Computed values

| Compound | System | Method | Remark | Result |
|---|---|---|---|---|
| gaseous MgClI | name: chloroiodomagnesium | CCSD(T)//ωB97X-D3(BJ) | not checked against measurements | adiabatic IE 9.65 eV; EA_v 0.51 eV; adiabatic electron affinity (AEA) 1.18 eV; negative-ion vertical detachment energy 1.90 eV |
| gaseous RuO2Cl2 | name: dichlorodioxoruthenium | PBE0-D3(BJ)//ωB97X-D3(BJ) | not checked against measurements | adiabatic IE 10.10 eV; EA_v 3.06 eV; adiabatic electron affinity (AEA) 3.51 eV; negative-ion vertical detachment energy 3.74 eV |
| gaseous MoCl2Br3 | name: tribromodichloromolybdenum | PBE0-D3(BJ)//ωB97X-D3(BJ) | not checked against measurements; a ground state's spin is unsure | adiabatic IE 8.89 eV |
| gaseous Mo(NMe2)2 | name: bis(dimethylamido)molybdenum | B2GP-PLYP-D3(BJ)//ωB97X-D3(BJ) | not checked against measurements | adiabatic IE 5.68 eV |
| gaseous BCl(NH2)2 | name: diaminochloroborane | ωB97M-V//ωB97X-D3(BJ) | not checked against measurements | adiabatic IE 9.63 eV |
| gaseous MoO2Cl(OEt) | name: chloro(ethoxo)dioxomolybdenum | CCSD(T)//ωB97X-D3(BJ) | not checked against measurements; the ion is at best metastable | adiabatic IE 10.59 eV |
| gaseous SeH(OtBu) | name: (tert-butoxo)hydridoselenium | PBE0-D3(BJ)//ωB97X-D3(BJ) | not checked against measurements; the ion is at best metastable | adiabatic IE 8.13 eV |
| gaseous VMe2 | name: dimethylvanadium | B2GP-PLYP-D3(BJ)//ωB97X-D3(BJ) | not checked against measurements | adiabatic ionization potential with rearrangement of the cation 6.42 eV; EA_v 0.33 eV; adiabatic electron affinity (AEA) 0.50 eV; negative-ion vertical detachment energy 0.58 eV |
| gaseous MoCl4(NEtMe) | name: tetrachloro(ethylmethylamido)molybdenum | ωB97M-V//ωB97X-D3(BJ) | not checked against measurements; the ion is at best metastable | adiabatic IE 8.50 eV |
| gaseous CH3CF | - | ωB97M-V//ωB97X-D3(BJ) | not checked against measurements | adiabatic IE 8.97 eV |
| gaseous CoCl(py) | name: chloro(pyridine)cobalt | ωB97M-V//ωB97X-D3(BJ) | not checked against measurements | adiabatic IE 6.90 eV |
| gaseous BMeBr | name: bromo(methyl)boron | ωB97M-V//ωB97X-D3(BJ) | - | adiabatic IE 6.49 eV |
| gaseous PdF3 | name: palladium trifluoride | ωB97M-V//ωB97X-D3(BJ) | not checked against measurements; a ground state's spin is unsure | adiabatic IE 12.55 eV |
| gaseous FeCp(CO)2 | name: dicarbonyl(cyclopentadienyl)iron | PBE0-D3(BJ)//ωB97X-D3(BJ) | - | adiabatic IE 7.00 eV |
| gaseous n-C3F7OCH3 | name: heptafluoropropyl methyl ether | PBE0-D3(BJ)//ωB97X-D3(BJ) | not checked against measurements | adiabatic ionization potential (cation consists of loosely bound fragments) 10.79 eV; adiabatic electron affinity EA_ad (anion fragments into a weakly bound complex) 0.75 eV; VDE of the anion (dissociated into weakly bound fragments) 4.98 eV |
| gaseous WOCl3(SMe2) | name: trichloro(dimethyl sulfide)oxotungsten | ωB97M-V//ωB97X-D3(BJ) | not checked against measurements | adiabatic IE 7.81 eV |
| gaseous (CF3CO)2O | name: trifluoroacetic anhydride | r2SCAN-D4//ωB97X-D3(BJ) | - | adiabatic IE 10.63 eV |
| gaseous C6H3F2 (SMILES Fc1[c]cc(F)cc1) | - | ωB97M-V//ωB97X-D3(BJ) | not checked against measurements | adiabatic IE 9.08 eV |
| gaseous ZrF4(CO) | name: carbonyltetrafluorozirconium | ωB97M-V//ωB97X-D3(BJ) | not checked against measurements; DFT may falsely share the charge between the ion's pieces | adiabatic ionization potential (cation consists of loosely bound fragments) 12.25 eV |
| gaseous Sn(CH2SiMe3)Cl3 | name: trichloro(trimethylsilylmethyl)tin | ωB97M-V//ωB97X-D3(BJ) | not checked against measurements; the ion is at best metastable | adiabatic IE 9.56 eV |
| gaseous MoO2Cl(OMe2) | name: chloro(dimethyl ether)dioxomolybdenum | ωB97M-V//ωB97X-D3(BJ) | not checked against measurements | adiabatic IE 7.32 eV |
| gaseous AlH(iPr) | name: hydrido(isopropyl)aluminium | CCSD(T)//ωB97X-D3(BJ) | - | adiabatic IE 6.45 eV |
| gaseous GeCl4 | name: germanium tetrachloride | CCSD(T)//ωB97X-D3(BJ) | not checked against measurements | adiabatic IE 11.44 eV; EA_v 0.58 eV; adiabatic electron affinity (AEA) 1.75 eV; negative-ion vertical detachment energy 3.45 eV |
| gaseous MgEt | name: ethylmagnesium | ωB97M-V//ωB97X-D3(BJ) | not checked against measurements | adiabatic IE 6.38 eV |
| gaseous Mn(OH)(CO)3 | name: tricarbonyl(hydroxo)manganese | r2SCAN-D4//ωB97X-D3(BJ) | not checked against measurements | adiabatic IE 8.47 eV |
| gaseous TiFCl2 | name: dichlorofluorotitanium | r2SCAN-D4//ωB97X-D3(BJ) | not checked against measurements | adiabatic IE 8.80 eV; EA_v 1.25 eV; adiabatic electron affinity (AEA) 1.57 eV; negative-ion vertical detachment energy 2.02 eV |
| gaseous SiI4 | name: silicon tetraiodide | B2GP-PLYP-D3(BJ)//ωB97X-D3(BJ) | not checked against measurements | adiabatic ionization potential with rearrangement of the cation 9.05 eV; EA_v 0.88 eV; adiabatic electron affinity (AEA) 1.72 eV; negative-ion vertical detachment energy 2.61 eV |
| gaseous Et2O | name: diethyl ether | r2SCAN-D4//ωB97X-D3(BJ) | - | adiabatic IE 9.01 eV |
| gaseous CHCl=CHCl | name: (Z)-1,2-dichloroethylene | CCSD(T)//ωB97X-D3(BJ) | the ion is twisted about the double bond | adiabatic IE 9.60 eV |
| gaseous AsI3 | name: arsenic triiodide | ωB97M-V//ωB97X-D3(BJ) | not checked against measurements | adiabatic IE 8.96 eV; adiabatic electron affinity (AEA) 2.24 eV |
| gaseous GeO2 | name: germanium dioxide | ωB97M-V//ωB97X-D3(BJ) | not checked against measurements | adiabatic IE 11.89 eV; EA_v 1.15 eV; adiabatic electron affinity (AEA) 2.13 eV; negative-ion vertical detachment energy 3.10 eV |
| gaseous SI2 | name: sulfur diiodide | B2GP-PLYP-D3(BJ)//ωB97X-D3(BJ) | - | adiabatic IE 8.60 eV |